{"formula": "Na3P", "sg": "Fm-3m", "case": "temperature: 600, bands: hse06, doping: 21", "xc": "Boltzmann transport with scattering in proportion to the density of states (r2SCAN's bands fitted to HSE06's, with spin-orbit coupling)", "Seebeck coefficient with 10²¹ holes per cm³ at 600 K, with scattering in proportion to the density of states [μV/K]": 146}